{"formula": "wz-Zn0.67Mg0.33O alloyed with Se at an anion fraction of 4.17%", "case": "stress-free, one quasi-random Zn32Mg16O46Se2 cell, single domain", "xc": "r2SCAN+rVV10", "remark": "not checked against measurements", "stiffness tensor element c11 [GPa]": 199, "stiffness tensor element c12 [GPa]": 117, "stiffness tensor element c13 [GPa]": 104, "stiffness tensor element c33 [GPa]": 186, "stiffness tensor element c44 [GPa]": 42}
{"formula": "fluorinated anatase TiO2(101), with 10.3 F per nm²", "case": "reaction Ti* + F* + HNMe2(g) → Ti(NMe2)* + HF(g) at a top Ti atom (originally bonded to 4 O and 2 F), 1.16 nm² cell", "xc": "RPBE//r2SCAN+rVV10", "remark": "not checked against measurements", "energy of reaction for ligand uptake [eV]": 0.81}
{"formula": "zinc-blende GaAs", "sg": "F-43m", "case": "interstitial Rh, net spin 2 μB at charge +1 and 1 μB at charge 0", "xc": "HSE06", "remark": "from an extrapolated curve; such barriers missed their lab check, and real ones can be far lower", "classical activation energy for hole capture at charge 0, from the CC diagram [eV]": 0.38}
{"formula": "β-gallia", "sg": "C2/m", "case": "S_O-Mg_Ga complex, charge +1, on the Ga site with 6 O at 1.94 to 2.07 Å and the O site with 3 Ga at 1.84 to 1.94 Å", "xc": "r2SCAN", "remark": "such values missed their lab check", "initial-state O 1s core-level binding energy shift relative to the pristine crystal for an atom 2.2 Å from the defect center [eV]": -0.22, "initial-state O 1s core-level binding energy shift relative to the pristine crystal for an atom 2.3 Å from the defect center [eV]": 0.13, "initial-state O 1s core-level binding energy shift relative to the pristine crystal for an atom 2.4 Å from the defect center [eV]": -0.42, "initial-state O 1s core-level binding energy shift relative to the pristine crystal for an atom 2.5 Å from the defect center [eV]": -0.22, "initial-state O 1s core-level binding energy shift relative to the pristine crystal for an atom 2.9 Å from the defect center [eV]": 2.47, "initial-state O 1s BE shift vs. pristine bulk (one atom at 3.1 Å from the defect center, lower-valued of 2 distinct environments there) [eV]": 0.22}
{"formula": "amorphous 2:3:1 indium-gallium-zinc oxide", "case": "O atom (bonded to 1 In, 1 Ga and 1 Zn at 1.78 to 2.09 Å), defect-free, quenched sample 8", "xc": "r2SCAN with semicore states", "remark": "such values missed their lab check; a learned potential made the glass", "¹⁷O quadrupole coupling C_Q (eQV_zz/h) [MHz]": 4.19}
{"formula": "β-Si3N4(10-10) with NH2 and NH coverages of 4.5 and 4.5 nm⁻²", "case": "etch step (*N)3SiF + H2O(g) → (*N)2SiF(OH) + *NH (H2O breaking the Si-N back bond), 1.32 nm² cell", "xc": "r2SCAN+rVV10", "E_HOMO − E_vac of the slab before reaction [eV]": -5.01, "energy of the lowest unoccupied state of the initial slab, referenced to vacuum [eV]": -0.74}
{"formula": "β-carborundum", "case": "O_C-B_Si complex, 3C polytype, charge +1, C3v symmetry", "xc": "HSE06 at r2SCAN's lattice", "interatomic distance d_B–C from the defect B, averaged over 3 adjacent C atoms [Å]": 1.635, "interatomic distance d_O–Si from the defect O, averaged over 3 adjacent Si atoms [Å]": 1.849}
{"formula": "ordered Hf0.5Zr0.5O2", "sg": "Pc", "case": "Pt_Hf, polar orthorhombic phase, Hf and Zr in alternate (001) planes, charge +1, spin 1/2, about C1 symmetry, nucleus: O with 2 Hf at 2.01 to 2.18 Å and 1 Zr at 2.16 Å, 2.76 Å from the atom with the most spin", "xc": "PBEsol on HSE06 geometries", "¹⁷O isotropic hyperfine coupling constant [MHz]": -1.95, "A_dip(¹⁷O) (A∥ = A_iso + 2A_dip) [MHz]": -3.36, "quadrupolar coupling constant χ of oxygen-17 [MHz]": 1.29, "spin-up minus spin-down electron count in the atom's Voronoi cell [electrons]": 0.020}
{"formula": "protolytic elimination of HCl from InHCl2 + H2 to form InH2Cl in the gas phase", "xc": "PW6B95-D3(BJ)//ωB97X-D3(BJ)", "remark": "the same calculation in ωB97M-V missed its lab check on activation energies", "singlet TS enthalpy relative to isolated reactants (T = 298 K) [kJ/mol]": 124.9}
{"formula": "GaAl3P4", "sg": "P-43m", "case": "Cr on Al's site, an ordered alloy", "xc": "r2SCAN with HSE06 band edges", "remark": "less sure for a partly filled d or f shell; a charge may not be stable; this method missed its lab check", "transition level ε(1-/2-) measured from the VBM [eV]": 2.28, "transition level ε(1-/2-) measured down from the CBM [eV]": 0.03}
{"formula": "amorphous Ga-Zn oxide (Ga:Zn = 5:1)", "case": "O atom (bonded to 3 Ga; 3.12 Å from the defect) at an O vacancy holding one H (charge +1; as H on metal; the missing O was bonded to 3 Ga; nearest metals Ga at 1.6 Å, Ga at 2.0 Å, Ga at 3.0 Å, Ga at 3.1 Å and Zn at 3.3 Å)", "xc": "HSE06 on r2SCAN geometries", "remark": "such values missed their lab check; a learned potential made the glass; includes a lasting rearrangement of the glass", "¹⁷O quadrupole coupling C_Q (eQV_zz/h) [MHz]": 6.36}
{"formula": "amorphous In-Ga oxide (In:Ga = 2:1)", "case": "O atom (bonded to 4 In; 2.71 Å from the defect) at interstitial H (charge -1; as a hydroxyl; nearest metals In at 2.1 Å, In at 2.4 Å, In at 2.4 Å, In at 2.7 Å and In at 2.8 Å)", "xc": "HSE06 on r2SCAN geometries", "remark": "such values missed their lab check; a learned potential made the glass; the structure isn't a minimum in HSE06; it may ionize in a larger cell; metals trap two of the electrons, and in HSE06 such forms are almost never as stable as charge +1", "¹⁷O quadrupole coupling C_Q (eQV_zz/h) [MHz]": 2.65}
{"formula": "(100) facet of δ-ZnCl2", "case": "ligand transfer Cl* + Sn(acac)2 → acac* + SnCl(acac), which hands acac to a top Zn atom (originally bonded to 4 Cl), 1.82 nm² cell", "xc": "r2SCAN+rVV10", "remark": "the product has a lower form", "ΔZPE of reaction (separated reactants → separated products) [eV]": 0.00}
{"formula": "CdTe (space group F-43m) doped with 4.5×10²⁰ cm⁻³ Cl occupying 3.12% of the Te sublattice", "case": "periodic array of neutral dopants, at the undoped r2SCAN+rVV10 lattice, no spin-orbit coupling", "xc": "LAK on r2SCAN geometries", "remark": "the same calculation in HSE06 missed its lab check", "increase in the optical gap ΔE_g,opt (undoped host, rigid bands, equal electron density) [eV]": 1.079, "optical mass for the same number of electrons added to the frozen bands of the undoped host [m_e]": 0.356, "unscreened intraband plasma energy ħω_p of the dopant-free host with the Fermi level rigidly shifted to the same electron density [eV]": 1.32}
{"formula": "WF6 on NH2-functionalized α-cristobalite SiO2(101) (4.9 NH2 per nm²)", "case": "coverage 0.61 per nm², intact", "xc": "r2SCAN+rVV10", "remark": "the surface is metastable, as it has a lower form", "closest bonding distance of adsorbate W to surface N [Å]": 2.25, "largest W-F bond length change, adsorbed minus free molecule [Å]": 0.049}
{"formula": "bixbyite indium sesquioxide", "case": "Zr_In-Mg_In complex, in its lowest form at each charge", "xc": "HSE06", "remark": "the supercell may bias an open shell's anisotropy; not checked against measurements", "change in charged-state formation energy at E_F = VBM, q = +1, hydrostatic ΔV/V = -1.5% [meV]": -69, "change in charged-state formation energy at E_F = VBM, q = +1, hydrostatic ΔV/V = +1.5% [meV]": 61, "E_f(ε) − E_f(0) for charge state q = +1 with E_F at the VBM, biaxial strain ε = -2% in the (001) plane, most favorable orientation [meV]": -176, "E_f(ε) − E_f(0) for charge state q = +1 with E_F at the VBM, biaxial strain ε = +2% in the (001) plane, most favorable orientation [meV]": 43, "formation enthalpy change of the defect in charge state +1 with uniaxial loading along [110] to -1% strain, preferred orientation, Fermi energy at the valence-band edge [meV]": -37, "formation enthalpy change of the defect in charge state +1 with uniaxial loading along [110] to +1% strain, preferred orientation, Fermi energy at the valence-band edge [meV]": 0}
{"formula": "Al3YN4", "sg": "Cm", "case": "Nb_Al, an ordered alloy, on the 2a site with 4 N neighbours at a mean 1.95 Å", "xc": "r2SCAN", "net atomic charge of Nb from Bader analysis, defect charge state +2 [e]": 2.37, "net atomic charge of Nb from Bader analysis, defect charge state +1 [e]": 2.06, "net atomic charge of Nb from Bader analysis, defect charge state 0 [e]": 1.72}
{"formula": "pentatitanium trisilicide", "sg": "P63/mcm", "case": "Br trapped at a vacancy of Ti, the lowest of the inequivalent Ti sites", "xc": "r2SCAN+rVV10 on rescaled r2SCAN geometries", "remark": "not checked against measurements; includes the vacancy's move to another kind of site", "base-10 logarithm of the number of vacancies per host atom needed to bind half of the bromine atoms at 100 °C": -6.2, "base-10 logarithm of the number of vacancies per host atom needed to bind half of the bromine atoms at 400 °C": -4.2, "base-10 logarithm of the number of vacancies per host atom needed to bind half of the bromine atoms at 800 °C": -3.2}
{"formula": "[As(H2SiO4)(OH)2]− in water", "case": "trigonal pyramidal, singlet, ligand bound by 1 O, protonated at O ×2; ligand, in any protonation state: silicate", "xc": "B3LYP-D4/C-PCM with no outer waters", "highest harmonic frequency [cm-1]": 3822}
{"formula": "GaAs (space group F-43m) doped with 3.4×10²⁰ cm⁻³ B occupying 1.56% of the Ga sublattice", "case": "periodic array of neutral dopants, at the undoped r2SCAN lattice, no spin-orbit coupling", "xc": "TASK on r2SCAN geometries", "remark": "not checked against measurements", "doping-induced valence band edge shift (aligned at the host cores) [eV]": 0.002, "valence-band-edge spectral weight after doping [%]": 99, "boron character of the valence band edge [%]": 0.2, "CBM shift upon doping, with host-core alignment [eV]": -0.080, "remaining spectral weight at the bottom of the conduction band [%]": 89, "B-projected weight of the conduction-band edge [%]": 2.6}
{"formula": "O atom adsorbed on Ru(10-15) at an O precoverage of 8.9 nm⁻²", "case": "1.69 nm² cell", "xc": "optB88-vdW//rev-vdW-DF2", "remark": "the same calculation in rev-vdW-DF2 missed its lab check on clean surfaces; the layer rearranges into a lower form than its reference; the search may have missed a lower arrangement of the layer", "formation energy ΔE_f with respect to gaseous H2O and H2 [eV]": 0.27}
{"formula": "amorphous Al2O3/amorphous InGaZn4O7 heterostructure", "case": "In atom (bonded to 6 O at 2.13 to 2.31 Å; bonded to the added O; 0.7 Å into the amorphous InGaZn4O7 from the interface) at interstitial O (charge 0; 1.4 Å into the amorphous Al2O3 from the interface) in a stack", "xc": "HSE06", "remark": "one small model of the interface; includes a wider rearrangement of the stack; atoms move off their sites", "q_IAO(In) in the ground state [e]": 1.25}
{"formula": "an O vacancy with added F near the interface of Si4O5N2 on Si(001)", "case": "0.6 Å into the Si from interface 2", "xc": "TASK", "remark": "one site in one model; the same calculation in HSE06 missed its lab check", "(+1/0) charge transition level above the Si VBM [eV]": 0.18, "(0/-1) charge transition level above the Si VBM [eV]": 0.68}
{"formula": "a bilayer of GaSe-type GaInS2 (S-In-Ga-S from the bottom) on HfSe2 in AbC BaaB stacking", "case": "sites lettered from the bottom, anions in capitals, strained to a common lattice", "xc": "HSE06-D3(BJ) on r2SCAN+rVV10 geometries", "remark": "not checked against measurements; sensitive to the layer spacing, which this method didn't relax", "energy relative to AbC AccA stacking [meV per unit cell]": 15.63}
{"formula": "hafnium orthosilicate", "sg": "I41/amd", "case": "F_O-B_Si complex, in its lowest form at each charge", "xc": "HSE06", "remark": "the supercell may bias an open shell's anisotropy; not checked against measurements", "change in charged-state formation energy at E_F = VBM, q = +1, hydrostatic ΔV/V = -1.5% [meV]": -48, "change in charged-state formation energy at E_F = VBM, q = +1, hydrostatic ΔV/V = +1.5% [meV]": 35, "strain-induced shift in formation energy under -2% in-plane biaxial strain on (001), q = +1, E_F = E_VBM [meV]": -68, "strain-induced shift in formation energy under +2% in-plane biaxial strain on (001), q = +1, E_F = E_VBM [meV]": 24, "formation enthalpy change of the defect in charge state +1 with uniaxial loading along [100] to -1% strain, preferred orientation, Fermi energy at the valence-band edge [meV]": -58, "formation enthalpy change of the defect in charge state +1 with uniaxial loading along [100] to +1% strain, preferred orientation, Fermi energy at the valence-band edge [meV]": -40}
{"formula": "zinc-blende Si0.5Ge0.5", "case": "Pt_Si, an ordered alloy, charge +1, spin 1/2, about C3v symmetry, nucleus: Pt with 4 Ge at 2.42 to 2.43 Å, part of the defect and with the most spin", "xc": "r2SCAN on HSE06 geometries", "remark": "transition-metal guests' couplings missed their lab check; sensitive to the k-mesh; much of the isotropic part may be the PAW potential's error; the orbital term is left out, and may be large; in a test radical the isotropic part was over 25% off the all-electron value", "A_iso(¹⁹⁵Pt) [MHz]": -249}
{"formula": "gaseous RuMeF", "case": "name: fluoro(methyl)ruthenium", "xc": "binary-encounter-Bethe (BEB) theory on G0W0 levels//ωB97X-D3(BJ)", "remark": "not checked against measurements", "maximum total electron-impact ionization cross section [Å²]": 10.3, "electron energy at the peak of the ionisation cross section [eV]": 82}
{"formula": "adsorbate-free Mo (110) facet", "case": "Br atom (in BrSi; bonded to Si) of reacted SiBr4 (split into BrSi (on Mo) and 3 × Br (on Mo)), coverage 0.89 per nm²", "xc": "PBEsol ΔSCF on r2SCAN+rVV10 geometries", "remark": "its lab check passed, but had no case like this; other products may be lower; a charge-transfer final state, so the main line may lie higher", "E_B(Br 3d5/2) (E_F = 0, calibrated to one experimental line) [eV]": 69.01}
{"formula": "reaction Hf(CH3O)(MeCp)2(CH3)* → Hf(CH3O)(MeCp)2(CH2)* + H* on Si-terminated HfSi(210) (axes b < c < a)", "xc": "RPBE//rev-vdW-DF2", "E_TS relative to the gas-phase reactant [eV]": 1.88}
{"formula": "TS2 of Si–Ge bond oxidation by H2O2(aq), SiF3–Ge(SiH3)3 model cluster of SiGe", "case": "3 further explicit waters, etchant at 1 mol/L, multistep oxidation; at this point: Ge-O forms, Si-Ge breaks, O-O breaks and H transfer", "xc": "ωB97M-V/SMD//B3LYP-D4", "Si-Ge WBO (bond to leaving group)": 0.64, "IAO net charge q(Si) of the central atom [e]": 1.79, "leaving Ge atom charge (IAO) [e]": -0.34}
{"formula": "bismuth(III) telluride", "sg": "R-3m", "case": "cleavage on the (0001) plane, tetradymite structure, cut between atomic planes 2.97 Å apart, with Te outermost on both sides", "xc": "r2SCAN+rVV10", "longitudinal elastic constant normal to the plane [GPa]": 32}
{"formula": "gaseous ZnMeI", "case": "name: iodo(methyl)zinc", "xc": "binary-encounter-Bethe (BEB) theory on Hartree-Fock orbitals with an ωB97M-V threshold", "remark": "this method missed its lab check", "maximum total electron-impact ionization cross section [Å²]": 11.3}